r²SCAN gives Nb2Sr2O7 in Cmc21, orthorhombic a Raman shift Δν̃ of the most intense peak of 56 cm⁻¹, an area % of the strongest Raman peak of 15, a scattering efficiency of the most intense Raman band of 370 ×10⁻⁹ per cm per sr, a Raman scattering efficiency dS/dΩ summed over all modes of 2500 ×10⁻⁹ per cm per sr and an average high-frequency dielectric constant ε∞ of 4.36. r²SCAN+U gives CrLaSbO6 in Cc, monoclinic (T = 600 K) a κL along a of 2.7 W/mK, a phonon thermal conductivity along b of 2.6 W/mK and a lattice thermal conductivity along the c axis of 2.2 W/mK. r²SCAN+rVV10 predicts that Au2(SeO3)2(SeO4) in Cmc21 (remark: without LO-TO splitting) has a highest optical phonon frequency at Γ of 968 cm⁻¹. r²SCAN + spin-orbit coupling gives p-type carriers in rock salt ZnO in Fm-3m, cubic a Seebeck coefficient α for a doping density of 1e+18/cm³ at 900 K of 901 uV/K, a Seebeck coefficient α for a doping density of 1e+19/cm³ at 900 K of 704 uV/K, a Seebeck coefficient α for a doping density of 1e+20/cm³ at 900 K of 506 uV/K and a Seebeck coefficient α for a doping density of 1e+21/cm³ at 900 K of 308 uV/K. r²SCAN+rVV10 and r²SCAN gives Cd2MgSe3 in Imm2, orthorhombic (remark: signs depend on the cell's orientation) a piezoelectric strain constant d15 of -9.6 pC/N, a piezoelectric strain constant d24 of 10.2 pC/N, a piezoelectric strain constant d31 of -5.5 pC/N, a piezoelectric strain constant d32 of 4.9 pC/N and a piezoelectric strain constant d33 of 0.7 pC/N. PBEsol on HSE06 bands + spin-orbit coupling gives mobile electrons in ordered Ga0.5Al0.5Sb in P-4m2, tetragonal a drift mobility μd at room temperature of 3800 cm2/V·s, a weighted mobility (T = 300 K) of 480 cm2/V·s, a diffusion coefficient D at room temperature of 98 cm²/s, a momentum relaxation time at room temperature of 320 fs, a percent of resistivity from LA and TA phonons (rounded to the nearest 5%) of 20 and a transport effective mass at room temperature of 0.15 m0. r²SCAN gives Si clathrate IV (T = 600 K) a cubic anharmonic force as a percentage of the harmonic force at classical thermal displacements of 21, a percent 4-phonon contribution to τ⁻¹ of heat-carrying phonons of 9 and a percentage of κ_lat carried by phonon coherences of 2. r²SCAN predicts that PdSrAsO6 in P312, trigonal has a root-mean-square displacement of oxygen along the c axis at 298 K of 0.093 angstrom and a root mean square atomic displacement (O, ⊥ c, 298 K) of 0.088 angstrom.